CCSD(T)//ωB97X-D3(BJ) predicts that the gas-phase dissociation SiH(OMe)2 → Si(OMe)2 + H (remark: not checked against measurements) has a 0 K bond dissociation energy of 1.68 eV.
r²SCAN-D4//ωB97X-D3(BJ) gives the gas-phase dissociation SnMe2Br → SnMeBr + CH3 (remark: not checked against measurements) a 0 K bond dissociation energy of 1.32 eV.
PBE0-D3(BJ)//ωB97X-D3(BJ) predicts that the gas-phase dissociation GeCl2(OtBu) → GeCl2 + OtBu (remark: not checked against measurements) has a 0 K bond dissociation energy of 1.73 eV.
ωB97M-V//ωB97X-D3(BJ) predicts that the gas-phase dissociation Mo(NtBu)F → MoF + NtBu (remark: not checked against measurements) has a 0 K bond dissociation energy of 4.67 eV.
B2GP-PLYP-D3(BJ)//ωB97X-D3(BJ) predicts that the gas-phase dissociation Ir(acac)(CO) → Ir(CO) + acac (acac: acetylacetonato) (remark: not checked against measurements) has a 0 K bond dissociation energy of 3.70 eV.
B2GP-PLYP-D3(BJ)//ωB97X-D3(BJ) gives the gas-phase dissociation MoO(OMe)2 → MoO(OMe) + OCH3 (remark: not checked against measurements; a ground state's spin is unsure) a 0 K bond dissociation energy of 4.03 eV.
ωB97M-V//ωB97X-D3(BJ) gives the gas-phase dissociation SnCl3(NEtMe) → SnCl3 + NEtMe (remark: not checked against measurements) a 0 K bond dissociation energy of 2.49 eV.
B2GP-PLYP-D3(BJ)//ωB97X-D3(BJ) predicts that the gas-phase dissociation ZnH(NEt2) → ZnH + NEt2 (remark: not checked against measurements) has a 0 K bond dissociation energy of 3.11 eV.
r²SCAN-D4//ωB97X-D3(BJ) predicts that gas-phase Mo(CO)(N2) fragmentation yielding Mo(CO) and N2 (remark: not checked against measurements; a ground state's spin is unsure) has a 0 K bond dissociation energy of 1.02 eV.
ωB97M-V//ωB97X-D3(BJ) predicts that the gas-phase dissociation Ni(CO)3(PH3) → Ni(CO)2(PH3) + CO (remark: not checked against measurements) has a 0 K bond dissociation energy of 1.05 eV.
r²SCAN-D4//ωB97X-D3(BJ) gives the gas-phase bond fission of SeO2Cl yielding SeO2 + Cl (remark: not checked against measurements) a 0 K bond dissociation energy of 0.94 eV.
CCSD(T)//ωB97X-D3(BJ) predicts that the gas-phase bond fission of BrNO yielding NBr + O (remark: not checked against measurements) has a 0 K bond dissociation energy of 5.43 eV.
CCSD(T)//ωB97X-D3(BJ) gives the gas-phase bond fission of BHBr yielding BBr + H (remark: not checked against measurements) a 0 K bond dissociation energy of 2.66 eV.
CCSD(T)//ωB97X-D3(BJ) predicts that gas-phase W(OH)4 fragmentation yielding W(OH)3 and OH (remark: not checked against measurements; a ground state's spin is unsure) has a 0 K bond dissociation energy of 4.42 eV.
B2GP-PLYP-D3(BJ)//ωB97X-D3(BJ) gives the reaction Bi(SiH3)(g) → Bi(g) + SiH3(g) (remark: not checked against measurements) a 0 K bond dissociation energy of 2.01 eV.
B2GP-PLYP-D3(BJ)//ωB97X-D3(BJ) gives gas-phase RuF(CO) fragmentation yielding RuF and CO (remark: not checked against measurements) a 0 K bond dissociation energy of 2.11 eV.
ωB97M-V//ωB97X-D3(BJ) predicts that the gas-phase dissociation Si(nBu)Cl2 → Si(nBu)Cl + Cl (remark: not checked against measurements) has a 0 K bond dissociation energy of 3.26 eV.
r²SCAN-D4//ωB97X-D3(BJ) gives the gas-phase dissociation WCp(CO)2(NO) → WCp(CO)2 + NO (remark: not checked against measurements; a ground state's spin is unsure) a 0 K bond dissociation energy of 4.50 eV.
r²SCAN-D4//ωB97X-D3(BJ) gives the gas-phase dissociation SnMe3(OSiMe3) → SnMe3 + OSiMe3 (remark: not checked against measurements) a 0 K bond dissociation energy of 4.10 eV.
PBE0-D3(BJ)//ωB97X-D3(BJ) predicts that the gas-phase dissociation HfCl2(OiPr) → HfCl(OiPr) + Cl (remark: not checked against measurements; the spin-orbit correction may lower a closed shell slightly too much) has a 0 K bond dissociation energy of 5.27 eV.
r²SCAN-D4//ωB97X-D3(BJ) predicts that the gas-phase bond fission of RuClBr3 yielding RuClBr2 + Br (remark: not checked against measurements) has a 0 K bond dissociation energy of 2.20 eV.
PBE0-D3(BJ)//ωB97X-D3(BJ) gives the gas-phase dissociation Ir(dmae) → Ir + dmae (dmae: 2-dimethylaminoethoxo) (remark: not checked against measurements) a 0 K bond dissociation energy of 3.12 eV.
r²SCAN-D4//ωB97X-D3(BJ) gives gas-phase Rh(CO)(NH3) fragmentation yielding Rh(NH3) and CO (remark: not checked against measurements) a 0 K bond dissociation energy of 3.06 eV.
r²SCAN-D4//ωB97X-D3(BJ) predicts that the gas-phase dissociation HNSi → NH + Si (parent molecule: iminosilylene) (remark: not checked against measurements) has a 0 K bond dissociation energy of 6.31 eV.